HSEsol run on Li3BaTa4O12 (space group Im-3), neutral lithium vacancy (V(Li)), 40-atom cell (remark: doubtful: the average over energy may be far from the value at the Fermi level itself, and can even change the other way) finished: D(E) averaged from about 0.4 eV below to about 0.4 eV above E_F = 0.096 states/eV per atom
DFT (r2SCAN) run on cobalt monoboride (space group I41/amd) finished: D(E) averaged from about 0.4 eV below to about 0.4 eV above E_F = 0.613 states/eV per atom
AM05 run on CoNi3Al4 (space group Pmmm) finished: D(E) averaged from about 0.4 eV below to about 0.4 eV above E_F = 0.509 states/eV per atom
DFT (LDA) run on D022 TiAl3 (space group I4/mmm), Mg substituting for Ti, 20% Mg finished: D(E) averaged from about 0.4 eV below to about 0.4 eV above E_F = 0.399 states/eV per atom
mBEEF run on Zr2TaS6, neutral zirconium vacancy (V(Zr)) in a sheet, 27-atom cell (remark: doubtful) finished: D(E) averaged from about 0.4 eV below to about 0.4 eV above E_F = 0.377 states/eV per atom
SG4 run on dihafnium sulfide (space group P63/mmc), substitutional lanthanum on the hafnium site (La(Hf)), 1 in 16 finished: D(E) averaged from about 0.4 eV below to about 0.4 eV above E_F = 0.499 states/eV per atom
hybrid DFT (HSE06) run on FeCoAl12 (space group Amm2) finished: D(E) averaged from about 0.4 eV below to about 0.4 eV above E_F = 0.282 states/eV per atom
DFT (r2SCAN) run on Mg3NbIr4 (space group P4/mmm), Sn substituting for Mg (site 3 of 3), 1 in 12 finished: D(E) averaged from about 0.4 eV below to about 0.4 eV above E_F = 0.176 states/eV per atom
optB88-vdW run on Ca2Pt3Zn (space group R-3m), neutral H interstitial, 24-atom cell finished: D(E) averaged from about 0.4 eV below to about 0.4 eV above E_F = 0.348 states/eV per atom
AM05 run on Au2AgZn (space group P4/mmm) finished: D(E) averaged from about 0.4 eV below to about 0.4 eV above E_F = 0.255 states/eV per atom
DFT (PBEsol) run on TiIrCuAl (space group F-43m), Ni substituting for Ir, 1 in 8 finished: D(E) averaged from about 0.4 eV below to about 0.4 eV above E_F = 0.618 states/eV per atom
SOGGA run on Hf3VC4 (space group Pm-3m), substitutional tungsten on the hafnium site (W(Hf)), 1 in 12 finished: D(E) averaged from about 0.4 eV below to about 0.4 eV above E_F = 0.348 states/eV per atom
DFT (r2SCAN) run on hexagonal tantalum heminitride (space group P-31m), substitutional germanium on the tantalum site (Ge(Ta)), 5.56% Ge finished: D(E) averaged from about 0.4 eV below to about 0.4 eV above E_F = 0.332 states/eV per atom
SCAN+rVV10 run on LaMn2Al2C (space group P4/mmm) (remark: doubtful: the result may owe much to the strain of another method's geometry) finished: D(E) averaged from about 0.4 eV below to about 0.4 eV above E_F = 0.558 states/eV per atom, spin polarisation of the electronic states near the Fermi level = 21.96 %, largest atomic spin magnetic moment = 2.643 μ_B
r2SCAN+rVV10 run on BaSrMg2Ag2 (space group Fmm2) finished: D(E) averaged from about 0.4 eV below to about 0.4 eV above E_F = 0.618 states/eV per atom
DFT (r2SCAN) run on Fe3Co5 (space group P4mm), substitutional manganese on the iron site (Mn(Fe)) (site 1 of 3), 1 in 12 finished: D(E) averaged from about 0.4 eV below to about 0.4 eV above E_F = 0.654 states/eV per atom, spin polarisation of the electronic states near the Fermi level = -58.38 %, total spin magnetic moment of the cell = 72.15 μ_B, largest atomic spin magnetic moment = 3.425 μ_B
HSE12s run on corundum-type Ti2O3 (space group R-3c) finished: D(E) averaged from about 0.4 eV below to about 0.4 eV above E_F = 0.001 states/eV per atom
hybrid DFT (HSE06) run on TiVW4N6 (space group Pm), O substituting for N (site 4 of 6), 1 in 12 finished: D(E) averaged from about 0.4 eV below to about 0.4 eV above E_F = 0.387 states/eV per atom
hybrid DFT (HSE06) run on ScHfN2 (space group P4/mmm), substitutional bismuth on the hafnium site (Bi(Hf)), 1 in 8 finished: D(E) averaged from about 0.4 eV below to about 0.4 eV above E_F = 0.178 states/eV per atom
vdW-DF3-opt1 run on Hf2Mo3Ge4 (space group P21/c) finished: D(E) averaged from about 0.4 eV below to about 0.4 eV above E_F = 0.636 states/eV per atom
DFT (r2SCAN) run on SrLaRu2Ge2 (space group P4mm) finished: D(E) averaged from about 0.4 eV below to about 0.4 eV above E_F = 0.607 states/eV per atom
DFT (PBEsol) run on CaCoSb2 (space group P4/nmm) finished: D(E) averaged from about 0.4 eV below to about 0.4 eV above E_F = 0.602 states/eV per atom, spin polarisation of the electronic states near the Fermi level = -0.81 %, largest atomic spin magnetic moment = 0.575 μ_B
r2SCAN+SOC run on Zr2Ir6B (space group P4/mmm), Sc substituting for Zr, 1 in 8 finished: D(E) averaged from about 0.4 eV below to about 0.4 eV above E_F = 0.376 states/eV per atom
DFT (r2SCAN) run on A-site-ordered perovskite LaRu4Cu3O12 finished: D(E) averaged from about 0.4 eV below to about 0.4 eV above E_F = 0.743 states/eV per atom